DFT results

* Sn2SbTe2Se [Pm]: rVV10 volume 33.2 Å³/atom
* W5Te8 (tungsten telluride) [C2/m], uniaxial strain ∥ [001]: +1.5%: r2SCAN meta-GGA lattice constant a 12.59 Å, lattice constant b 7.745 Å, lattice constant c 9.047 Å, density 10.19 g/cm³, mean distance to the nearest neighbour 2.691 Å, shortest distance from W to its first shell of neighbours 2.651 Å
* NaLiB2C2 [P-6m2], +2% uniaxial strain along [0001]: CHGNet 0.3.0 (machine-learned potential) volume 8.9 Å³/atom
* W3MoS8 [Imm2], -1% biaxial strain in the (010) plane: SevenNet-0+D3(BJ) (machine-learned potential) volume 17.0 Å³/atom
* ordered NaBr0.5I0.5 [R-3m], P2/m ordering, 50% unlike pairs: RPA@r²SCAN energy relative to the R-3m order -2.146 meV/atom
* intermetallic HfPdAu [I4mm]: GGA-PBEsol volume 17.2 Å³/atom
* intermetallic Ta3Ti3In2 [I4mm]: GGA-PBEsol lowest optical phonon at the zone centre (negative if imaginary) 79.71 cm⁻¹
* Ta2W3C2N3 [Amm2]: LDA (VWN) density of states within about 0.2 eV of the Fermi level 0.192 states/eV per atom
* C2H12B2N2 [P21/c]: MVS (remark: doubtful) electron effective mass 1.25 m_e
* Mg3CrO6 (magnesium chromium oxide) [R3], with the lattice vectors of Mg3MoO6: B1WC theoretical smallest direct gap 2.254 eV
* Ba4Au2SbP [P2/m]: TASK (remark: doubtful) electron effective mass 0.36 m_e
* Ta8Ni [I4/mmm]: MACE-MPA-0 (machine-learned potential) (remark: without LO-TO splitting) highest zone-center phonon 142 cm-1
* Ge5Te6 [R-3m], (0001) plane strained biaxially by +2%, remaining dimensions unchanged: r²SCAN+rVV10 mean distance to the nearest neighbour 2.857 Å, shortest distance from Te to its first shell of neighbours 2.806 Å, longest distance from Te to its first shell of neighbours 3.214 Å
* intermetallic Ta2Cu [Fmmm]: GGA-PBEsol volume 15.7 Å³/atom
* Ca2AuGaSe4 (calcium gold gallium selenide) [I-42m]: GGA-PBEsol formation energy -0.97 eV/atom
* intermetallic Ag5Pt4Ni [Pmmm]: HSE06 hybrid DFT magnetic moment 0.10 μB/atom
* Ba2OsN2 (barium osmium nitride) [I4/mmm]: DFT-LDA (remark: doubtful: it includes the strain energy of another functional's geometry) formation energy -0.82 eV/atom
* Ag3LaAs2 (silver lanthanum arsenide) [P-3m1]: WC reflectance at 589 nm 52.83 %, refractive index at 589 nm 3.628, extinction coefficient at 589 nm 3.058, refractive index at 193 nm 1.460, extinction coefficient at 193 nm 2.021
* V2Sn3S10 (vanadium tin sulfide) [C2/m]: PBEsol+DMFT largest lasting moment of a d shell in the paramagnet 0.584 μB, largest instantaneous moment of a d shell 1.832 μB, mass enhancement of the quasiparticles 1.471
* intermetallic Ti4Ru5Al [P4/mmm]: GGA-PBEsol formation energy -0.76 eV/atom
* Bi-IV [Cmce], uniaxial strain ∥ [010]: -3%: HSEsol density of states within about 0.2 eV of the Fermi level 0.492 states/eV per atom, uniaxial stress, positive in tension -1.760 GPa
* TiNi3 [Pmmn], at 15 GPa: r2SCAN meta-GGA theoretical band gap 0.00 eV
* NbCr3C2N2 [C2/m]: PET-OMat-S (machine-learned potential) shear modulus (Hill average) 168.2 GPa, Young's modulus (Hill average) 416.5 GPa, Poisson's ratio (Hill average) 0.238, longitudinal speed of sound in a polycrystal 8.479 km/s, transverse speed of sound in a polycrystal 4.968 km/s, elastic Debye temperature 783.5 K
* intermetallic ReRh5Ni2 [I4/mmm], at 8 GPa: GGA-PBEsol lattice constant a 3.755 Å, lattice constant c 14.27 Å, density 13.51 g/cm³, mean distance to the nearest neighbour 2.555 Å, shortest distance from Re to its first shell of neighbours 2.624 Å, longest distance from Re to its first shell of neighbours 2.655 Å